Simulation summary

## non-crystalline In–Ga–Zn oxide with [In]:[Ga]:[Zn] = 1:4:1, Zn atom (bonded to 5 O; 3.99 Å from the defect) at an O vacancy (charge 0; the missing O was bonded to 3 Ga and 1 Zn; nearest metals Ga at 1.4 Å, Ga at 1.8 Å, Ga at 2.4 Å, Zn at 2.5 Å and Ga at 3.7 Å)
LAK on r²SCAN geometries results
remark: such values missed their lab check; a learned potential made the glass
zinc-67 quadrupolar coupling C_Q: 16.5 MHz

## amorphous gallium zinc oxide with an atomic Ga:Zn ratio of 1:2, Zn atom (bonded to 4 O at 1.90 to 2.02 Å), defect-free, quenched sample 6
HSE06 on r²SCAN geometries results
remark: such values missed their lab check; a learned potential made the glass
zinc-67 quadrupolar coupling C_Q: 30.7 MHz

## amorphous indium zinc oxide with an atomic In:Zn ratio of 1:5, Zn atom (bonded to 4 O at 1.92 to 1.99 Å), defect-free, quenched sample 3
r²SCAN results
remark: such values missed their lab check; a learned potential made the glass
zinc-67 quadrupolar coupling C_Q: -9.5 MHz
quadrupolar asymmetry: 0.67

## amorphous In-Ga-Zn oxide (In:Ga:Zn = 1:1:4), Zn atom (bonded to 4 O at 1.99 to 2.08 Å), defect-free, quenched sample 6
HSE06 on r²SCAN geometries results
remark: such values missed their lab check; a learned potential made the glass
zinc-67 quadrupolar coupling C_Q: 11.0 MHz